Task: estimate the DD-r²SCANH result for tetragonal Be₃P₄O₁₃ [P4₁2₁2].
Answer: theoretical band-gap energy 10.7 eV